DFT results

| Crystal | Symmetry | Case | Functional | Remark | Result |
|---|---|---|---|---|---|
| Ca$_5$Au$_2$Sn | Fmmm | Zn$_{\mathrm{Au}}$ center, 1 in 8 | HSEsol | - | density of states within about 0.4 eV of the Fermi level 0.454 states/eV per atom |
| Ti3Pt | Pm-3n | Bi substituting for Ti, 1 in 24 | r2SCAN meta-GGA | - | density of states within about 0.4 eV of the Fermi level 1.080 states/eV per atom |
| MgLa$_{12}$In$_3$ | P4/mmm | neutral Vac$_{\mathrm{La}}$ center (site 4 of 5), 32-atom cell | HSE06 hybrid DFT | - | density of states within about 0.4 eV of the Fermi level 1.050 states/eV per atom |
| VW8Mo4 | R-3m | - | optPBE-vdW | - | density of states within about 0.4 eV of the Fermi level 0.508 states/eV per atom |
| Co$_2$NiAgAl$_4$ | C2/m | Ir$_{\mathrm{Co}}$ center, 1 in 8 | HSE06 hybrid DFT | - | density of states within about 0.4 eV of the Fermi level 0.295 states/eV per atom |
| Hf$_3$S$_5$Te | P3m1 | As$_{\mathrm{S}}$ center (site 3 of 5), 1 in 20 | DFT-LDA | - | density of states within about 0.4 eV of the Fermi level 0.210 states/eV per atom |
| ordered Mg$_{0.8}$Zn$_{0.2}$In | P$\bar{1}$ | - | r2SCAN+SOC | - | density of states within about 0.4 eV of the Fermi level 0.360 states/eV per atom |
| LaYMg$_4$Cd$_2$ | P4/mmm | - | GAM | - | density of states within about 0.4 eV of the Fermi level 0.658 states/eV per atom; energy of mixing from LaYCd6 and LaYMg6 in the P4/mmm structure 19.00 meV/atom |
| Ti2NbRu6Al3 | P-3m1 | neutral Nb-on-Ru antisite (next to 4 Al, 3 Nb and 1 Ti), 36-atom cell | DFT (PBEsol) | - | density of states within about 0.4 eV of the Fermi level 0.580 states/eV per atom |
| ordered Si$_{0.125}$Ge$_{0.875}$ | Cm | - | DFT-LDA | - | density of states within about 0.4 eV of the Fermi level 0.072 states/eV per atom |
| SrMo6Se8 | R-3 | P substituting for Se (3-fold site), 1 in 16 | optPBE-vdW | - | density of states within about 0.4 eV of the Fermi level 0.420 states/eV per atom |
| Y9Cu2Pd22Au3 | P1 | far pair | rev-vdW-DF2 | - | density of states within about 0.4 eV of the Fermi level 0.450 states/eV per atom |
| Ti$_2$MnRh$_2$CoAl$_2$ | P$\bar{4}$m2 | - | r2SCAN meta-GGA | doubtful: the average over energy may be far from the value at the Fermi level itself, and can even change the other way | density of states within about 0.4 eV of the Fermi level 0.413 states/eV per atom |
| Ta$_3$Bi$_2$S$_6$ | P6$_3$/mcm | Mo$_{\mathrm{Bi}}$ center, 1 in 8 | HSE06 hybrid DFT | - | density of states within about 0.4 eV of the Fermi level 0.303 states/eV per atom; spin polarisation near the Fermi level 11.79 %; net spin moment of the cell 2.173 μB; largest spin moment on one atom 3.005 μB |
| Mg$_3$Y$_3$AgCuZn | P3 | - | r2SCAN meta-GGA | - | density of states within about 0.4 eV of the Fermi level 0.783 states/eV per atom |
| NbCo$_4$Al | F$\bar{4}$3m | - | HSE06 hybrid DFT | - | density of states within about 0.4 eV of the Fermi level 0.254 states/eV per atom; spin polarisation near the Fermi level -28.15 %; largest spin moment on one atom 1.972 μB |
| Mg5In | C2 | Au substituting for Mg (site 5 of 5), 1 in 50 | TM | - | density of states within about 0.4 eV of the Fermi level 0.403 states/eV per atom |
| LaPtInGa$_2$ | P4/nmm | - | HSEsol | - | density of states within about 0.4 eV of the Fermi level 0.359 states/eV per atom |
| Rb2VCl5Br | I4mm | neutral V interstitial, 36-atom cell | vdW-DF-cx | - | density of states within about 0.4 eV of the Fermi level 0.497 states/eV per atom; spin polarisation near the Fermi level 99.99 %; net spin moment of the cell 9 μB; largest spin moment on one atom 2.245 μB |
| PdSnSe$_4$ | P2$_1$/c | - | HSE06 hybrid DFT | - | density of states within about 0.4 eV of the Fermi level 0.296 states/eV per atom |
| Pt$_3$In$_8$Ga | Pm$\bar{3}$m | - | r2SCAN+rVV10 | - | density of states within about 0.4 eV of the Fermi level 0.313 states/eV per atom |
| ZrIr | P2$_1$/m | neutral Vac$_{\mathrm{Ir}}$ center (11-fold site), 32-atom cell | HSE06 hybrid DFT | - | density of states within about 0.4 eV of the Fermi level 0.331 states/eV per atom |
| TaW$_3$S$_2$Se$_6$ | P$\bar{6}$m2 | Sb$_{\mathrm{Se}}$ center (site 2 of 3), 16.7% Sb | rev-vdW-DF2 | - | density of states within about 0.4 eV of the Fermi level 0.369 states/eV per atom |
| Sc4IrPd3 | P4/mmm | neutral Ir-on-Sc antisite (next to 4 Ir, 4 Pd and 6 Sc), 32-atom cell | HSE06 hybrid DFT | - | density of states within about 0.4 eV of the Fermi level 0.461 states/eV per atom |
| TaPdZn2 | P4/mmm | neutral Zn-on-Ta antisite, 32-atom cell | DFT (PBEsol) | - | density of states within about 0.4 eV of the Fermi level 0.463 states/eV per atom |
| Sn$_2$Si$_5$C | Pm | Al$_{\mathrm{C}}$ center, 1 in 4 | HSE06 hybrid DFT | - | density of states within about 0.4 eV of the Fermi level 0.119 states/eV per atom |
| RuCu$_3$Zn$_4$ | P4/mmm | neutral Vac$_{\mathrm{Ru}}$ center, 32-atom cell | r2SCAN+SOC | - | density of states within about 0.4 eV of the Fermi level 0.352 states/eV per atom |
| Zr$_5$Ru$_6$Al | Immm | - | DFT (PBEsol) | - | density of states within about 0.4 eV of the Fermi level 0.300 states/eV per atom |
| fcc PuH$_2$ | - | La$_{\mathrm{Pu}}$ center, 1 in 8 | DFT-LDA | not the ground state | density of states within about 0.4 eV of the Fermi level 1.671 states/eV per atom; spin polarisation near the Fermi level 82.98 %; net spin moment of the cell 37.21 μB; largest spin moment on one atom 4.272 μB |
| ZrCo3Ni3Ge6 | P31m | - | r2SCAN+rVV10 | - | density of states within about 0.4 eV of the Fermi level 0.589 states/eV per atom |
| Y$_3$GeC(100) slab | Cmcm | 3.7 Å film | mBEEF | - | density of states within about 0.4 eV of the Fermi level 0.770 states/eV per atom |
| La$_2$Pd$_5$P$_2$ | P4/mmm | - | DFT (PBEsol) | - | density of states within about 0.4 eV of the Fermi level 0.307 states/eV per atom |